DFT results

IrNi3Si4 (space group Pm)
functional: DFT (PBE)
cell length a: 5.260 Å
lattice parameter b: 3.361 Å
cell parameter along the c axis: 5.833 Å
mass per unit volume: 7.740 g/cm^3
mean nearest-neighbour distance: 2.324 Å
conventional unit cell angle β: 90.02 degrees